calcium ruthenium trioxide (CaRuO₃) (space group I4/mcm); MACE-MPA-0 (machine-learned potential); lowest zone-center optical phonon frequency (negative if imaginary): -152.5 cm-1